Simulation summary

formula	symmetry	theory	remark	configurational energy relative to the ordered C2 structure containing 50% unlike pairs [meV atom⁻¹]
monoclinic Hg₂Ge₂PAs₃	Pc	ωB97X	doubtful: it includes the strain energy of another functional's geometry	1.037